{"formula": "BaOsO3", "sg": "Pm-3m", "case": "at 4 GPa", "xc": "DFT-HSE06", "density of states within about 0.2 eV of the Fermi level [states/eV per atom]": 0.649}
{"formula": "orthorhombic LaZnInGa2", "sg": "Imm2", "case": "at the lattice parameters of LaAuInGa2", "xc": "DFT-HSE06", "density of states within about 0.2 eV of the Fermi level [states/eV per atom]": 0.228}
{"formula": "tetragonal ScSnTe", "sg": "P4/nmm", "case": "at 2 GPa", "xc": "PBEsol+SOC", "density of states within about 0.2 eV of the Fermi level [states/eV per atom]": 0.502}
{"formula": "rhombohedral Hf2V3Co", "sg": "R-3m", "case": "under uniaxial strain of -2% in the [11-20] direction", "xc": "optPBE-vdW", "density of states within about 0.2 eV of the Fermi level [states/eV per atom]": 0.879, "energy relative to the unstrained cell [meV/atom]": 2.736, "uniaxial stress, positive in tension [GPa]": -2.624}
{"formula": "Sr2Cu2HgO2Se2", "sg": "I4/mmm", "xc": "HISS", "density of states within about 0.2 eV of the Fermi level [states/eV per atom]": 0.019, "shear modulus (Hill average) [GPa]": 26.43, "Young's modulus (Hill average) [GPa]": 70.70, "elastic constant C11 [GPa]": 146.4, "elastic constant C12 [GPa]": 85.52, "elastic constant C13 [GPa]": 38.23}
{"formula": "cubic LiAg2Si", "sg": "Fm-3m", "xc": "DFT-PBEsol", "density of states within about 0.2 eV of the Fermi level [states/eV per atom]": 0.237, "mean Fermi velocity [10⁵ m/s]": 11.13}
{"formula": "hexagonal Zr2PtPdAl2", "sg": "P-6m2", "xc": "DFT-HSE06", "density of states within about 0.2 eV of the Fermi level [states/eV per atom]": 0.489}
{"formula": "tetragonal CdY2Ag", "sg": "P4/mmm", "case": "at the lattice parameters of MgY2Ag", "xc": "DFT-PBEsol", "density of states within about 0.2 eV of the Fermi level [states/eV per atom]": 0.969, "mean Fermi velocity [10⁵ m/s]": 2.901}
{"formula": "orthorhombic Sc4AsSe3", "sg": "Cmmm", "case": "ε_biax = +2% in the (001) plane", "xc": "r2SCAN+rVV10", "density of states within about 0.2 eV of the Fermi level [states/eV per atom]": 0.475, "energy relative to the unstrained cell [meV/atom]": 8.043, "mean in-plane stress, positive in tension [GPa]": 3.130}
{"formula": "Ga2Al2N3P", "sg": "P3m1", "case": "+1.6% biaxial strain in the (0001) plane, other dimensions held", "xc": "DFT (LDA)", "density of states within about 0.2 eV of the Fermi level [states/eV per atom]": 0.047, "energy relative to the unstrained cell [meV/atom]": 7.106, "mean in-plane stress, positive in tension [GPa]": 5.494}
{"formula": "rhombohedral Hf2Zr3Rh", "sg": "R-3m", "xc": "DFT-HSE06", "density of states within about 0.2 eV of the Fermi level [states/eV per atom]": 0.943}
{"formula": "orthorhombic Ba2SrNa", "sg": "Cmm2", "case": "at the lattice parameters of Ba2SrCa", "xc": "rev-vdW-DF2", "density of states within about 0.2 eV of the Fermi level [states/eV per atom]": 1.097}